Simulation summary

When the (111) surface of PtHg [P4/mmm] is calculated with DFT (PBEsol), the γ_surf is 1.14 J/m2.
When Li6CuB4O10 [P-1] is calculated with r²SCAN+U (remark: the magnetic order is undecided), the maximum local magnetic moment is 0.71 μB, the magnetization is 0.06 T and the energy change from FM to the most stable non-FM ordering is 0.0 meV per magnetic atom.